Calculated properties

Formula & Space group & Case & Functional & Result \\
\hline
scandium rhenium nitride Sc$_{3}$ReN$_{4}$ & Pm-3m, no. 221 & - & PBEsol & net spin moment 0.00 μB/atom \\
lanthanum vanadium oxide La$_{2}$VO$_{5}$ & Pnma, no. 62 & temperature: 600 & Boltzmann equation in r2SCAN+U & mean relative phonon linewidth at 600 K (BTE, r2SCAN+U) 9.92 % \\
SrMg$_{5}$Pd intermetallic & Cmcm, no. 63 & spin-orbit: if heavy & phonons alone in r2SCAN, at 300 K & r2SCAN electron-phonon resistivity at 300 K, SOC-corrected where applicable 13.86 μΩ cm; electron mean free path λ at 300 K (r2SCAN, with any SOC correction) 13.3 nm \\
Ge$_{2}$OsTe$_{2}$ & P2$_{1}$/c, no. 14 & temperature: 300 & r2SCAN+rVV10 & lattice thermal conductivity along the most conductive direction at 300 K (BTE, r2SCAN) 10.95 W/(m K); average lattice thermal conductivity κ$_{L}$ at 300 K without isotope scattering (Boltzmann transport equation, r2SCAN) 10.86 W/(m K); relative weight of four-phonon processes in the scattering of heat-conducting phonons at 300 K (r2SCAN Boltzmann transport) 3.0 %; Λ at κ$_{cum}$/κ$_{L}$ = 0.5 (r2SCAN phonon BTE, 300 K) 77.1 nm; κ$_{lat}$ along the a axis at 300 K from the phonon Boltzmann equation in r2SCAN 10.05 W/(m K); b-axis lattice thermal conductivity at 300 K from the Boltzmann transport equation with r2SCAN 10.72 W/(m K) \\